{"compound": "orthorhombic Sr2Pt4Al3", "space_group": "Cmce", "method": "r2SCAN meta-GGA", "resistivity times mean free path along worst axis [×10⁻¹⁶ Ω m²]": 24.6}
{"compound": "monoclinic Ba2ZnF8", "space_group": "C2/m", "method": "r2SCAN meta-GGA", "field gradient Vzz (Ba) [×10²¹ V/m²]": 9.79, "field gradient's asymmetry (Ba)": 0.32, "quadrupole coupling size (Ba) [MHz]": 55.9, "highest NQR line (Ba) [MHz]": 28.4, "field gradient Vzz (Zn) [×10²¹ V/m²]": -2.04, "field gradient's asymmetry (Zn)": 0.90}
{"compound": "Ba(OH)Br", "space_group": "Pnma", "method": "r2SCAN meta-GGA", "hole mass (along b) [m_e]": 1.8, "hole mass (along c) [m_e]": 2.4, "hole mass (along a) [m_e]": 3.4}
{"compound": "orthorhombic V2Si", "space_group": "Pnma", "method": "r2SCAN meta-GGA", "nearest neighbours (V–Si) [Å]": 2.40}
{"compound": "tetragonal Co6AlGe", "space_group": "P4/mmm", "method": "r2SCAN meta-GGA", "reflectance (450 nm) [%]": 56, "reflectance (550 nm) [%]": 50, "reflectance (633 nm) [%]": 56, "reflectance (650 nm) [%]": 57}
{"compound": "monoclinic Sc4SiSe2S", "space_group": "P2/m", "method": "r2SCAN meta-GGA", "colour CIELAB (L*)": 67, "colour CIELAB (a*)": -5, "colour CIELAB (b*)": 8, "colour CIELAB (C*)": 10}
{"compound": "tetragonal BaAuGa2Ge", "space_group": "P4mm", "method": "r2SCAN meta-GGA", "plasma frequency [eV]": 4.32, "rms Fermi velocity [×10⁵ m/s]": 7.00, "resistivity times mean free path [×10⁻¹⁶ Ω m²]": 19.4, "lowest plasma frequency [eV]": 3.00, "highest plasma frequency [eV]": 4.85, "resistivity times mean free path along best axis [×10⁻¹⁶ Ω m²]": 15.3}
{"compound": "tetragonal HfNiIr2", "space_group": "P4/mmm", "method": "r2SCAN meta-GGA", "shear modulus [GPa]": 139, "Young's modulus [GPa]": 355, "Poisson ratio": 0.27, "density [g/cm³]": 17.8, "hydrostatic bulk modulus [GPa]": 262, "universal anisotropy index": 0.42}
{"compound": "orthorhombic Mg5Au6", "space_group": "Immm", "method": "r2SCAN meta-GGA", "states at Fermi level with spin-orbit coupling [per eV per atom]": 0.28}
{"compound": "tetragonal ZrTiSi2Se2", "space_group": "P4mm", "method": "r2SCAN meta-GGA", "calculated band gap [eV]": 0.00}
{"compound": "orthorhombic Ba3Cu2O5", "space_group": "Immm", "method": "HSE06 hybrid DFT", "calculated least direct gap [eV]": 2.78}
{"compound": "monoclinic La2I5Cl", "space_group": "Pm", "method": "r2SCAN+rVV10 shifted to the HSE06 gap", "refractive index at long wavelengths": 2.21, "electronic permittivity": 4.88, "refractive index at 589 nm": 2.32, "birefringence at long wavelengths": 0.078, "birefringence at 589 nm": 0.091, "Abbe number": 15}
{"compound": "orthorhombic LaSbO2Se", "space_group": "Cmcm", "method": "r2SCAN meta-GGA", "electron density of states mass [m_e]": 1.0, "effective density of conduction states at 300 K [per cm³]": 2.6e+19, "distance to the next conduction band [eV]": 0.44, "hole mass [m_e]": 1.2, "hole density of states mass [m_e]": 3.1, "effective density of valence states at 300 K [per cm³]": 1.4e+20}
{"compound": "trigonal CeY2N3", "space_group": "P-3m1", "method": "r2SCAN meta-GGA", "resistivity times mean free path along worst axis [×10⁻¹⁶ Ω m²]": 42.5, "spin polarisation of current [%]": -51}
{"compound": "rhombohedral Pt2AgAu", "space_group": "R-3m", "method": "r2SCAN meta-GGA", "mean Bader charge (Pt) [e]": -0.15, "mean Bader charge (Ag) [e]": 0.23, "mean Bader charge (Au) [e]": 0.06}
{"compound": "tetragonal Cs2WBr2F4", "space_group": "I4/mmm", "method": "r2SCAN+U+rVV10", "distance to the next valence band of its spin [eV]": 0.00}
{"compound": "orthorhombic Tl3InF4", "space_group": "Pmn2_1", "method": "r2SCAN+rVV10", "energy above hull [meV/atom]": 37, "cohesive energy [eV/atom]": 3.56, "density [g/cm³]": 8.30, "formation energy with spin-orbit coupling [eV/atom]": -1.835}
{"compound": "triclinic C2H8Cl3CuN", "space_group": "P-1", "method": "r2SCAN+rVV10", "bulk modulus [GPa]": 15}
{"compound": "orthorhombic TiP2Se6", "space_group": "Fdd2", "method": "r2SCAN+rVV10", "nearest neighbours (P–Se) [Å]": 2.17, "nearest neighbours (Ti–Se) [Å]": 2.56}
{"compound": "monoclinic CrNpOSe2", "space_group": "C2/m", "method": "r2SCAN meta-GGA", "mean Bader charge (Cr) [e]": 1.32, "mean Bader charge (Np) [e]": 2.01, "mean Bader charge (O) [e]": -1.32, "mean Bader charge (Se) [e]": -1.00}
{"compound": "triclinic TlPuSn2Cl8", "space_group": "P-1", "method": "r2SCAN+U", "nearest neighbours (Sn–Cl) [Å]": 2.52, "nearest neighbours (Pu–Cl) [Å]": 2.71, "nearest neighbours (Tl–Cl) [Å]": 3.16}
{"compound": "triclinic GaCrF3", "space_group": "P-1", "method": "r2SCAN+U+rVV10", "volume [Å³ per atom]": 14.9}
{"compound": "orthorhombic Sc6Pt5", "space_group": "Immm", "method": "r2SCAN meta-GGA", "colour CIELAB (L*)": 73, "colour CIELAB (a*)": 7, "colour CIELAB (b*)": 19, "colour CIELAB (C*)": 20}
{"compound": "orthorhombic PdRhIrS4", "space_group": "Imma", "method": "r2SCAN meta-GGA", "states at the Fermi level [per eV per atom]": 0.59}